Computed values

amorphous SiO2 with 4.1 OH per nm², etch step (*O)SiF3 + Cl2(g) → *OCl + SiClF3(g) (Cl2 breaking the last Si-O back bond; once the site has reacted with 2 HF), at the Si that starts bonded to F at 1.56, F at 1.57, F at 1.57 and O at 1.60 Å, whose 1.60 Å bond breaks, 1.45 nm² cell
functional: r²SCAN+rVV10
remark: one patch of a glass that a learned potential made; one site of one small amorphous model; the surface is metastable, as it has a lower form
computed pre-reaction bandgap of the thin slab with surface states: 6.43 eV

Ge(100)(2×1) with two F atoms per dimer (one on each Ge), etch step (*Ge)2(*GeF)GeF + HCl(g) → (*Ge)2GeClF + *GeHF (HCl breaking the Ge-Ge dimer bond), 1.28 nm² cell
functional: HSE06-D3(BJ)//r²SCAN+rVV10
remark: its k-points omit Γ, so the gap may be too wide
computed pre-reaction bandgap of the thin slab with surface states: 1.74 eV
highest occupied level of the slab relative to the vacuum level before reaction: -7.59 eV
LUMO level of the slab before the etch step (E_vac = 0): -5.85 eV
computed thin-slab band gap including surface states at the transition state: 1.47 eV
computed HOMO–LUMO gap of the thin slab with the reaction products adsorbed, including surface states: 1.77 eV

Si(100)-(2×1), with one H on each dimer atom, reaction Si-H* + Al(iBu)3 → Si-Al(iBu)2* + isobutane (ligand exchange on a hydrogen-ended surface), 1.18 nm² cell
functional: HSE06-D3(BJ)//r²SCAN+rVV10
remark: crowded by its periodic images; its k-points omit Γ, so the gap may be too wide
computed band gap of the thin slab at the transition state (surface states included): 2.13 eV

AlN(10-10) facet whose top Al atoms each carry one OH and whose top N atoms each carry one H, etch step *Al + *NH2 + HCl(g) → *Al-Cl + NH3(g) (HCl turning NH2 into NH3; once the site has reacted with 1 HCl), 0.93 nm² cell
functional: HSE06-D3(BJ)//r²SCAN+rVV10
remark: the path doesn't form the gaseous product; the surface is metastable, as it has a lower form
computed thin-slab band gap including surface states at the transition state: 5.56 eV

bare GaP(110), etch step *GaCl + Cl2(g) → *GaCl-Cl + Cl (on 1 P), where Cl is shared with Ga (Cl2 splitting its Cl-Cl bond; once the site has reacted with 1 Cl2), 1.25 nm² cell
functional: HSE06-D3(BJ)//r²SCAN+rVV10
remark: its k-points omit Γ, so the gap may be too wide; the molecule first splits at other atoms; the saddle covers only a later part of the step
computed thin-slab band gap including surface states at the transition state: 2.23 eV

(110)-oriented Si with an otherwise H-saturated surface, reaction GeCl3* + H* → GeCl2* + HCl(g) (elimination from an adsorbed fragment; the group's Cl leaves with the other site's H, and its Ge atom bonds to that site) at two bonded surface atoms (Ge-GeCl3 and Ge-H), 1.25 nm² cell
functional: HSE06-D3(BJ)//r²SCAN+rVV10
remark: its k-points omit Γ, so the gap may be too wide; the saddle may be that of another motion
computed band gap of the thin slab at the transition state (surface states included): 1.36 eV

clean bixbyite-type In2O3(111), etch step *OH + *OH → *O + H2O(g) (H2O forming from OH and a neighbouring OH; once the site has reacted with 2 HBr), 1.78 nm² cell
functional: HSE06-D3(BJ)//r²SCAN+rVV10
computed thin-slab band gap including surface states at the transition state: 2.38 eV
computed HOMO–LUMO gap of the thin slab after the step (including surface states, any gaseous product removed): 2.36 eV
E_HOMO of the reacted slab (E_vac = 0, any gas product removed): -7.59 eV
vacuum-referenced energy of the slab's lowest unoccupied state after reaction and desorption of any volatile product: -5.23 eV

amorphous Si3N4 substrate covered with NH2 at 4.3 per nm² and NH at 4.3 per nm², etch step (*N)2SiF2 + HF(g) + NH3(g) → (*N)SiF3 + *NH + NH3(g) (HF breaking the Si-N back bond, with NH3 as the proton's relay; once the site has reacted with 1 HF), at the Si that starts bonded to F at 1.59, F at 1.60, N at 1.71 and N at 1.73 Å, whose 1.71 Å bond breaks, 1.16 nm² cell
functional: HSE06-D3(BJ)//r²SCAN+rVV10
remark: its edge-sharing tetrahedra may be unusually reactive; one patch of a glass that a learned potential made; one site of one small amorphous model; the surface is metastable, as it has a lower form
computed HOMO–LUMO gap of the thin slab after the step (including surface states, any gaseous product removed): 4.60 eV
E_HOMO of the reacted slab (E_vac = 0, any gas product removed): -5.59 eV
vacuum-referenced energy of the slab's lowest unoccupied state after reaction and desorption of any volatile product: -0.99 eV

amorphous Si2N2O with 1.7 NH2, 3.4 OH and 3.4 NH per nm², etch step (*NH)2(*O)SiF + H2O(g) → (*NH)2SiF(OH) + *OH (H2O breaking the Si-O back bond), at the Si that starts bonded to F at 1.59, O at 1.64, N at 1.69 and N at 1.71 Å, whose 1.64 Å bond breaks, 1.18 nm² cell
functional: HSE06-D3(BJ)//r²SCAN+rVV10
remark: one patch of a glass that a learned potential made; one site of one small amorphous model; the surface is metastable, as it has a lower form
computed pre-reaction bandgap of the thin slab with surface states: 5.19 eV
highest occupied level of the slab relative to the vacuum level before reaction: -6.20 eV
LUMO level of the slab before the etch step (E_vac = 0): -1.01 eV
computed thin-slab band gap including surface states at the transition state: 5.10 eV